Calculated properties

Q: What does MACE-MPA-0+D3(BJ) (machine-learned potential) give for gold(I) chloride (AuCl) (P42/ncm)?
A: The lowest optical-branch frequency at the BZ center (negative for an imaginary mode) is 28.25 1/cm.

Task: estimate the WC result for bcc iron.
Answer: magnetic moment per atom 2.17 Bohr magnetons per atom
Experiment gives it a saturation moment per atom of 2.2 μB (bcc, 0 K).

Q: What does GGA-PBEsol give for Al6MoTi (P4/mmm) (remark: without LO-TO splitting)?
A: The highest-frequency Γ mode without LO–TO splitting is 375 1/cm.

Q: What does GGA-PBEsol give for cubic barium zirconate (Pm-3m) (Amm2 symmetry before relaxation)?
A: The density ρ is 6.240 g/cm^3, the avg. NN distance rNN is 2.269 Å, the lattice constant a is 4.191 Å and the shortest Zr–X distance (X any atom) is 2.095 Å.
As measured, it has a density of 6.23 g/cm³ (cubic perovskite, theoretical density) and a = 4.193 Å (cubic perovskite).